First-principles data

PBE gives Mn2CuSi2 [Pmma] a max. atomic spin moment m_s of 1.730 μ_B.
PBEsol predicts that α-Fe ((001) in-plane biaxial strain of +1.5%) has a N(E) within ~0.2 eV of E_F of 0.976 states/eV per atom, an avg. Fermi velocity v_F of 3.890 10⁵ m/s, a spin polarization near the Fermi level of 46.57 % and a max. atomic spin moment m_s of 2.226 μ_B. As measured, unstrained Fe (Im-3m) has an ordered moment of 2.18 μB (for Fe, net of 3d and 4s parts, neutron diffraction).
rSCAN gives SnGeSi4 [P3m1] (remark: doubtful: it includes the strain energy of another functional's geometry) a formation enthalpy of 0.09 eV atom⁻¹.
MEAM (force field) predicts that Mn2Fe3Ni3 [Pmm2] (remark: without LO-TO splitting) has a highest Γ-point phonon frequency of 268 1/cm.